Simulation summary

Formula; Symmetry; Functional; Remark; Highest zone-center phonon [cm-1]
LiCuSc2S4; I-42m; GGA-PBEsol; without LO-TO splitting; 356